Within PBEsol, Rb5AuI4 [I4/mmm] (+1.5% biaxial strain in the (001) plane, other dimensions held) (remark: without LO-TO splitting) is found to have a top zone-centre optical mode of 90 cm-1.